K₃NaVCl₆ (R3̄c) by r²SCAN+U+rVV10 -> mean V spin magnetic moment including the spin polarization it induces 3 Bohr magnetons
SrCaMnSe3 (Cmcm) by r2SCAN -> mean Mn spin magnetic moment including the spin polarization it induces 4.91 Bohr magnetons
CdMn3Cl8 (R-3m) by r²SCAN+U+rVV10 -> mean Mn spin magnetic moment including the spin polarization it induces 5 Bohr magnetons
V₃W₂Cr (Cmmm) by r2SCAN (remark: With all its spins parallel, the crystal lies 30 meV per spin above this order in r2SCAN, which is far less than in the model. So its spins don't follow the model, and none of these values can be relied on) -> mean Cr spin magnetic moment including the spin polarization it induces 1.71 Bohr magnetons
Sr₂MnO₄ (P2₁/c) by r²SCAN+U -> mean Mn spin magnetic moment including the spin polarization it induces 3 Bohr magnetons
NiGa₂VO₆ (C2/c) by r²SCAN+U -> mean Ni spin magnetic moment including the spin polarization it induces 2 Bohr magnetons, mean V spin magnetic moment including the spin polarization it induces 1 Bohr magnetons
MgNiMnF6 (P-31c) by r²SCAN+U -> mean Ni spin magnetic moment including the spin polarization it induces 2 Bohr magnetons, mean Mn spin magnetic moment including the spin polarization it induces 5 Bohr magnetons
C₂₄H₂₄Cl₆Cu₂N₄O₈ (P1̄) by r²SCAN+rVV10 -> mean Cu spin magnetic moment including the spin polarization it induces 1 Bohr magnetons
Mn2TeS6 (C2/m) by r²SCAN+rVV10 -> mean Mn spin magnetic moment including the spin polarization it induces 3 Bohr magnetons
Sc₅GaSi₂ (I4/mcm) by r2SCAN -> mean Ga spin magnetic moment including the spin polarization it induces 0.04 Bohr magnetons
FrNiVF₆ (Imma) by r²SCAN+U -> mean Ni spin magnetic moment including the spin polarization it induces 2 Bohr magnetons, mean V spin magnetic moment including the spin polarization it induces 2 Bohr magnetons
ZrTi2Te4 (C2/m) by r2SCAN -> mean Ti spin magnetic moment including the spin polarization it induces 0.81 Bohr magnetons